Simulation summary

PET-OMAD-S (machine-learned potential) run on AuCa2Sb in No. 225 (remark: without LO-TO splitting) finished: top zone-centre optical mode = 182 cm-1
DFT-PBEsol run on ordered In0.375Ga0.625P0.25As0.75 in No. 160, external pressure of 1 GPa (remark: without LO-TO splitting) finished: top zone-centre optical mode = 354 cm-1
DFT-r2SCAN run on Pt2OsV in No. 123 (remark: without LO-TO splitting) finished: top zone-centre optical mode = 208 cm-1
PET-OMat-S (machine-learned potential) run on RuSrO3 in No. 74 (remark: without LO-TO splitting) finished: top zone-centre optical mode = 620 cm-1